{"compound": "bare Ta(110) surface", "system": "surface Ta atom (bonded to 10 Ta, and to Ru of the adsorbate; 0.1 Å above the adsorbate-free surface's top heavy atom; one of 2 alike) beside the adsorbed product of the step RuCp2 → Ru(C5H5)* + C5H5*, coverage 0.81 per nm²", "method": "RPBE ΔSCF on r2SCAN+rVV10 geometries", "remark": "its lab check passed, but had no case like this; the product may have lower forms", "Ta 4f7/2 core-level binding energy (CLBE, Fermi-level reference, aligned to one measured peak) [eV]": 22.14, "ΔE_B(Ta 4f7/2) relative to the substrate line [eV]": 0.57}